Simulation summary

We ran PBEsol (partly with r2SCAN force constants) + T-matrix on Li on C's site in 4H-SiC (P63mc) (4H polytype, quasi-cubic (k) C site, charge +3, Li relaxed off the site, like an interstitial beside a vacancy) (remark: not checked against measurements; the defect's scattering is probably a little low; a weak resonance can come from the cell's size; from a small supercell, whose images affect the defect strongly) and found that its phonon-scattering resonance frequency f_res is 3.2 THz.